1. amorphous InGaZnO4 (cooled at 270 K/ps), O atom (bonded to 2 In, 1 Ga and 1 Zn; 3.66 Å from the defect) at interstitial H (charge -1; as a hydroxyl; nearest metals Ga at 2.5 Å, Ga at 2.6 Å, Zn at 2.6 Å, Ga at 2.8 Å and Zn at 2.9 Å): LAK on r²SCAN geometries (remark: such values missed their lab check; a learned potential made the glass; it may ionize in a larger cell; metals trap two of the electrons, and in HSE06 such forms are almost never as stable as charge +1) ¹⁷O quadrupole coupling constant (C_Q) -1.98 MHz